DFT results

According to r2SCAN+rVV10, LiCuO2 (space group C2/c) has an energy of formation of -1.24 eV per atom.